DFT results

Formula & Symmetry & Method & Calculated excess of the least direct gap over the band gap by G0W0 with spin-orbit coupling [eV] \\
\hline
calcite-type InBO3 & R-3c & G₀W₀@r²SCAN (with r²SCAN's spin-orbit coupling added) & 0.48 \\